DFT results

Calculations on C15H12N4 (space group P-1) with r2SCAN+SOC yield a valence-band spin-splitting energy of 0.00 meV, a linear-in-k valence-band spin-splitting parameter of 0.00 eV Å, a spin splitting of the conduction band of 0.00 meV and a conduction-band spin-splitting constant α of 0.00 eV Å.

Calculations on Sc6C2NS3 (space group #12) with r2SCAN yield a C46 of 9.6 GPa.

With r2SCAN, we obtain for IrMnKP2 (space group #119) a size of the spin moment per manganese atom with spin-orbit interaction included of 2.61 Bohr magnetons, a size of the spin moment per iridium atom with spin-orbit interaction included of 0.27 Bohr magnetons and a total spin magnetization with SOC of 1.96 μB per formula unit.

Calculations on AgTe2F11 (space group #46) with HSE06 yield a calculated energy gap of 2.74 eV.

Calculations on PbSb2O6-type manganese(II) antimonate with r2SCAN+U yield a ⟨μ_spin(Mn)⟩ including induced moments of 5 Bohr magnetons.

With r2SCAN+SOC, we obtain for cubic CrAgCs2Cl6 a magnetocrystalline anisotropy energy per unit volume of -0.0087 MJ/m³ and a magnetocrystalline anisotropy energy of -0.014 meV per magnetic atom.

Calculations on TiRhSn (space group P63/mmc) with r2SCAN yield an imaginary dielectric function ε2 (interband only) at 3 eV of 15 and an imaginary dielectric function ε2 (interband only) at 5 eV of 10.

With r2SCAN+rVV10, we obtain for Bi4Au2Ni (space group #166) an imaginary dielectric function ε2 (interband only) at 0.5 eV of 102, an imaginary dielectric function ε2 (interband only) at 0.75 eV of 75, an imaginary dielectric function ε2 (interband only) at 1 eV of 54, an imaginary dielectric function ε2 (interband only) at 1.25 eV of 37, an imaginary dielectric function ε2 (interband only) at 1.5 eV of 33 and an imaginary dielectric function ε2 (interband only) at 2 eV of 24.

With r2SCAN, we obtain for MnAsSe (space group P21/c) a Vzz(Mn) of 0.75 ×10²¹ V/m², an electric field gradient asymmetry η at the manganese nucleus of 0.47, a magnitude of the Mn quadrupole coupling constant of 6.01 MHz, a frequency of the uppermost Mn NQR line of 1.73 MHz, a Vzz(As) of 29.1 ×10²¹ V/m² and an electric field gradient asymmetry η at the arsenic nucleus of 0.19.

With r2SCAN, we obtain for Ga4Ni2Co (space group #139) a local magnetic moment on Co of 1.07 Bohr magnetons and a local magnetic moment on Ni of 0.07 Bohr magnetons.

With r2SCAN+rVV10, we obtain for C10H18FN7STe (space group #2) a mean net atomic charge of C from Bader analysis of 0.52 e, a mean net atomic charge of H from Bader analysis of 0.06 e, a mean net atomic charge of N from Bader analysis of -1.27 e, a mean net atomic charge of Te from Bader analysis of 1.43 e, a mean net atomic charge of S from Bader analysis of 1.95 e and a mean net atomic charge of F from Bader analysis of -0.78 e.

With r2SCAN, we obtain for CoIr (space group I41/amd) an avg. Bader vol. (Co) of 9.7 Å^3 and an avg. Bader vol. (Ir) of 15.6 Å^3.

Calculations on Rb3Bi3NpS8 (space group R-3m) with r2SCAN+rVV10 yield a me* in the ab plane of 9.1 m₀.

Calculations on silver antimony diselenide (space group #166) with r2SCAN yield an imaginary dielectric function ε2 (interband only) at 3 eV of 29 and an imaginary dielectric function ε2 (interband only) at 5 eV of 3.1.

Calculations on Pt4Rh5Ni (space group #123) with r2SCAN yield an unscreened plasma frequency of 6.15 eV, a √⟨v_F²⟩ of 3.94 ×10⁵ m/s, a ρλ of 5.70 ×10⁻¹⁶ Ω m², a minimum plasma frequency of 5.01 eV, a largest principal plasma frequency of 6.65 eV and a best-axis ρλ of 4.77 ×10⁻¹⁶ Ω m².

Calculations on LuBi3O6 (space group R-3) with r2SCAN shifted to the HSE06 gap+SOC yield a refractive index perpendicular to the c axis at 589 nm of 2.50 and a RI at 589 nm (along c) of 2.36.

Calculations on PtTi3N (space group #167) with r2SCAN yield a N_3d(EF) of Ti in states/(eV·Ti atom) of 0.77, a N_5d(EF) of Pt in states/(eV·Pt atom) of 0.23 and a N_2p(EF) of N in states/(eV·N atom) of 0.033.

Calculations on PbCdLi2 (space group #225) with r2SCAN yield a C11 of 40.8 GPa, a C12 of 33.9 GPa and a C44 of 34.8 GPa.

With r2SCAN, we obtain for Ni9Hf2As (space group #123) a heat of formation of -0.35 eV atom⁻¹.

With r2SCAN+U, we obtain for UCuF6 (space group #2) a size of the spin moment per copper atom with spin-orbit interaction included of 0.68 Bohr magnetons, a size of the spin moment per uranium atom with spin-orbit interaction included of 1.43 Bohr magnetons and a total spin magnetization with SOC of 0.90 μB per formula unit.

Calculations on Cu2TlBrCl2 (space group #11) with r2SCAN+SOC yield a valence-band spin-splitting energy of 0.00 meV, a linear-in-k valence-band spin-splitting parameter of 0.00 eV Å, a spin splitting of the conduction band of 0.00 meV and a conduction-band spin-splitting constant α of 0.00 eV Å.

Calculations on Ca2CuSi2 (space group C2/m) with r2SCAN yield a C44 of 54.4 GPa, a C55 of 39.7 GPa, a C66 of 50.2 GPa, a C15 of 9.3 GPa, a C25 of 2.6 GPa and a C35 of 11.1 GPa.

Calculations on CeBa6O8 (space group #225) with r2SCAN yield a calculated energy gap of 2.59 eV.

With r2SCAN+U, we obtain for AlMnF5 (space group #63) a band gap pressure coefficient of -11.8 meV/GPa, a calculated change in band gap per unit volumetric strain of 1.13 eV, a calculated hydrostatic deformation potential of the lowest direct gap (dE/d ln V) of 1.13 eV, a log-log slope of magnetic moment versus volume of 0.03 and an inverse volume compressibility of 95.6 GPa.